Formula  Space group  Case  Method  Lattice constant a [Å]  Lattice constant c [Å]  Density [g/cm³]  Mean distance to the nearest neighbour [Å]  Shortest distance from Nb to its first shell of neighbours [Å]  Longest distance from Nb to its first shell of neighbours [Å]
K₃BiNb₂O₉ (potassium bismuth niobium oxide)  #99  ε_biax = +2.4% in the (001) plane  PBE  4.200  12.27  5.033  2.209  1.927  2.100